Simulation summary

At the DFT-PBEsol level, Al2NiPt (#4) (-0.8% biaxial strain in the (010) plane) shows a calculated energy band gap of 0.00 eV. According to r²SCAN+rVV10, K2AgVS4 (Fddd) has a harmonic average of the effective mass of holes over crystal directions of 1.225 m0. According to SevenNet-l3i5 (machine-learned potential), Ti2ZrHfN4 (#12) has a bulk modulus K of 249 GPa. At the DFT-PBEsol level, 15R-ZnS (at 6 GPa) shows a ΔV/V of -6.369 %. At the r²SCAN+D4 level, BiSbSe3 (R3m) shows a harmonic average of the effective mass of holes over crystal directions of 0.289 m0. At the DFT (LDA) level, a freestanding sheet of MoSe2 shows an E_vac − E_VBM of 5.58 eV. At the DFT-PBEsol level, WAsO4 (I41/a) shows a ΔH_f of -1.44 eV atom⁻¹. According to DFT-r2SCAN, Mg2RbAsSe (#119) (-1.5% biaxial strain in the (001) plane) (remark: without LO-TO splitting) has a highest Γ-point phonon frequency of 331 cm^-1. According to DFT-PBEsol, AlGa3As2Sb2 (#25) has a ΔH_f of -0.19 eV atom⁻¹. At the DFT-PBEsol level, ZnMgO2 (#8) shows a mean atomic volume of 11.9 A^3/atom. At the DFT (LDA) level, a freestanding sheet of Mo2SSe3 (+2.25% biaxial strain in its plane) shows a calculated E_g (direct) of 1.443 eV. At the MACE-MPA-0 (machine-learned potential) level, Al2IrRh (#123) shows a polycrystalline shear modulus in the Voigt-Reuss-Hill approximation of 108.1 GPa, an E_Hill of 280.5 GPa, an elastic stiffness coefficient c11 of 352.4 GPa, an elastic stiffness coefficient c12 of 169.0 GPa, an elastic stiffness coefficient c13 of 174.9 GPa and an elastic stiffness coefficient c33 of 332.4 GPa.